w-aluminium nitride, Hf_Al-Hᵢ complex, charge +1, spin 1/2, about Cs symmetry, nucleus: Al with 4 N at 1.88 to 1.90 Å, 3.91 Å from the atom with the most spin, mean of 2 alike
functional: DD-PBE0 on HSE06 geometries
remark: this charge is never the stable one; the sign means little, as η is near 1
²⁷Al quadrupolar coupling constant: 2.00 MHz

sapphire (aluminium oxide), C_Al-Zn_Al complex, charge +3, spin 3/2, about C3 symmetry, nucleus: Al with 6 O at 1.81 to 2.03 Å, 1.93 Å from the atom with the most spin, mean of 3 alike
functional: DD-PBE0 on HSE06 geometries
remark: a state with opposed spins is lower; the ground state is unsure
²⁷Al quadrupolar coupling constant: 4.83 MHz
spin density integrated over the atom's Voronoi cell: -0.008 electrons